Calculated properties

amorphous In-Ga-O with In:Ga = 3:1, O atom (bonded to 4 In; 3.89 Å from the defect) at an O vacancy holding two H (charge 0; as two H on metals; the missing O was bonded to 2 In and 2 Ga; nearest metals Ga at 1.8 Å, In at 2.3 Å, Ga at 2.5 Å, In at 2.6 Å and Ga at 3.5 Å) / HSE06 on r2SCAN geometries (remark: such values missed their lab check; a learned potential made the glass) / ¹⁷O quadrupolar coupling constant C_Q: -2.06 MHz
reactant complex of the gas-phase oxidative addition Ir(hfac)(CO)2 + N2H4 → Ir(hfac)(NH2)2(CO)2, singlet; hfac: hexafluoroacetylacetonate / ωB97M-V//ωB97X-D3(BJ) (remark: not checked against measurements) / enthalpy at 298 K with respect to the infinitely separated reactants: -37.2 kJ mol⁻¹
zinc-blende InSb in F-43m, interstitial Co / DD-RSH-CAM (remark: a lower state may be missing; a further charge may be stable; this method missed its lab check) / lowest thermodynamically stable charge state: 0.00 e
α-cristobalite SiO2(101) with 4.9 single silanols per nm², band of the antisymmetric Mo-Cl stretch of Cl bonded to Mo (the higher in wavenumber of 2 such; one mode per cell) at the reacting site before the step O-MoCl4* + AlMe3 → O-MoMeCl3* + AlMe2Cl (earlier: MoCl5 binds at O-H and loses Cl as HCl), 1.6 nm² cell / PBEsol (remark: such values missed their lab check in r2SCAN+rVV10) / harmonic vibrational wavenumber ν̃: 435 cm^-1
amorphous In-Ga-Zn oxide (In:Ga:Zn = 5:1:3), O atom (bonded to 1 Ga and 2 Zn; 2.95 Å from the defect) at an O vacancy holding two H (charge +2; as one H on metal and a hydroxyl; the missing O was bonded to 2 In, 1 Ga and 1 Zn; nearest metals In at 2.2 Å, Zn at 2.2 Å, In at 2.3 Å, Ga at 2.3 Å and In at 3.4 Å) / LAK on r2SCAN geometries (remark: such values missed their lab check; a learned potential made the glass) / ¹⁷O quadrupolar coupling constant C_Q: 3.97 MHz
O2* → 2 O* on MeCp-precovered Rh(211) (1.7 MeCp nm⁻²), surface cell area 1.78 nm² / harmonic transition-state theory on rev-vdW-DF2 (remark: this method missed its lab check on clean surfaces' barriers; the layer rearranges into a lower form than its reference; it may split as it lands; the layer has a lower arrangement that the search missed; counts from the reactant's rearranged layer; the top may be too high, as its layer is in a higher form than the reactant's) / log10 kf(200 °C) in s⁻¹: 11.2 / log10 kf(300 °C) in s⁻¹: 11.5 / log10 kf(400 °C) in s⁻¹: 11.8
OH/H2O-terminated AlN(0001) (3:1, one adsorbate on each top Al atom), surface Al atom (bonded to 3 N, and to O of the adsorbate; 1.8 Å below the adsorbate-free surface's top heavy atom) beside reacted acetic acid (split into C2H3O2 (on Al) and H (on O)), 1.00 nm⁻² coverage / HSE06 ΔSCF on r2SCAN+rVV10 geometries (remark: its lab check passed, but had no case like this; the slab has an unscreened polarization field; the surface is metastable, as it has a lower form; the slab's own field lowers the top's lines by roughly 0.55 eV against the substrate's; other products may be lower) / aluminum 2p3/2 core-electron binding energy shift (ΔCEBE) from the same level in the substrate: 0.18 eV
an adlayer of MeCp on Ir(100), 1.86 nm² cell / optB88-vdW//rev-vdW-DF2 (remark: not checked against measurements) / mean formation energy per adsorbate at 0.5 per nm², against CH4(g) and H2(g): 3.39 eV / mean formation energy per adsorbate at 1.1 per nm², against CH4(g) and H2(g): 3.45 eV / mean formation energy per adsorbate at 1.6 per nm², against CH4(g) and H2(g): 3.49 eV / mean formation energy per adsorbate at 2.1 per nm², against CH4(g) and H2(g): 3.53 eV / mean formation energy per adsorbate at 2.7 per nm², against CH4(g) and H2(g): 3.63 eV
hydroxyl-covered α-Al2O3(0001) bearing 5.1 bridging and 5.1 terminal OH per nm², Cl atom (bonded to Al of the surface) of reacted BCl3 (split into BCl2 (on O) and Cl (on Al)), 0.73 nm⁻² coverage / r2SCAN ΔSCF on r2SCAN+rVV10 geometries (remark: its lab check passed, but had no case like this; other products may be lower) / BE(Cl 2p3/2) relative to E_vac of the surface prior to adsorption (single-line experimental calibration): 204.51 eV
c-BN, pair made of a C-on-N substitution and a Mg-on-B substitution (C_N–Mg_B), lowest-energy configuration for each charge state / HSE06 (remark: not checked against measurements) / variation in defect formation energy with Fermi level at the top of the valence band, charge state +1, isotropic volume change of -1.5%: 445 meV / variation in defect formation energy with Fermi level at the top of the valence band, charge state +1, isotropic volume change of +1.5%: -443 meV / change in defect formation energy at -2% biaxial strain in the (001) plane, most favorable orientation, charge state +1, Fermi level at the VBM: 621 meV / change in defect formation energy at +2% biaxial strain in the (001) plane, most favorable orientation, charge state +1, Fermi level at the VBM: -960 meV / E_form(ε = -1%) − E_form(ε = 0), uniaxial σ ∥ [110], q = +1, EF = EV, lowest-energy orientation: 141 meV / E_form(ε = +1%) − E_form(ε = 0), uniaxial σ ∥ [110], q = +1, EF = EV, lowest-energy orientation: -289 meV
W in Im-3m, ordered alloy formed by replacing 1 out of every 16 W atoms with Pb, charge-neutral W15Pb cell with Pm-3m symmetry, uniaxial tensile loading along [100], all other stress components relaxed to zero / r2SCAN (remark: not checked against measurements; earlier instabilities weren't tested) / ideal tensile strength (ITS, first local maximum in true stress): 23.1 GPa / engineering tensile strain at peak stress: 17.5 % / relative change in theoretical tensile strength σth vs. the pure host: -28.5 %
dissociation of adsorbed Ru(acac)2(CO)2 into Ru(acac)(CO)2* and acac* on ruthenium(10-15) bearing an Al precoverage of 5.9 nm⁻², 1.69 nm² cell, acac: acetylacetonate / harmonic transition-state theory on rev-vdW-DF2 (remark: this method missed its lab check on clean surfaces' barriers; the barrier may be too high, as the path starts above the reactants' lowest state; an earlier saddle may be higher; may be too fast, as any rise to the separated fragments isn't counted) / log10 kf(200 °C) in s⁻¹: 6.8 / log10 kf(300 °C) in s⁻¹: 7.7 / log10 kf(400 °C) in s⁻¹: 8.4 / log10 of the reactive sticking coefficient at 300 °C: 0.0
A-type La2O3, vanadium-on-La substitution, N↑ − N↓ equivalent to 0 μB at q = +2 and 1 μB at q = +1 / HSE06 (remark: the host also self-traps holes; such energies were too low in their lab check) / vertical PL energy, valence band hole captured by the defect at q = +1: 1.12 eV / E_opt (vertical), hole photoionization to the valence band from charge +2: 3.93 eV
monoclinic HfO2 in P21/c, pair made of a F-on-O substitution and a Si-on-Hf substitution (F_O–Si_Hf), charge 0, spin 1/2, on the O site with 3 Hf at a mean 2.08 Å, about C1 symmetry, nucleus: Hf with 7 O at 2.03 to 2.24 Å, 3.48 Å from the atom with the most spin / HSE06 (remark: the isotropic part lacks core polarization) / ¹⁷⁷Hf A-tensor eigenvalue of smallest magnitude: 8.23 MHz / hafnium-177 hyperfine interaction tensor eigenvalue with the middle absolute value: 8.48 MHz / largest-magnitude principal value of the ¹⁷⁷Hf hyperfine tensor: 10.7 MHz
TaSi2 in P6222, boron trapped by the silicon vacancy, B adjacent to 7 Si and 5 Ta / PBEsol on rescaled r2SCAN geometries (remark: not checked against measurements) / vacancy trapping energy of interstitial boron neglecting zero-point energy (positive when trapping is favorable): 2.34 eV / vacancy trap binding energy for the boron interstitial (attraction positive, r2SCAN ZPVE included): 2.40 eV
fully strained Al0.25Ga0.75N epilayer on GaN(0001), Ga atom (bonded to 1 H at 1.82 Å and 4 N at 1.97 to 2.03 Å; bonded to the added H; 1.6 Å into the GaN from the interface at the N face (000-1) of GaN) at interstitial H (charge -1; 2.3 Å into the GaN from the interface at the N face (000-1) of GaN) in a stack / HSE06 ΔSCF (remark: atoms' shifts narrowly missed their lab check; one small model of the interface; the alloy is an ordered stand-in) / ΔBE(Ga 2p) vs. the interior average of defect-free GaN: -0.74 eV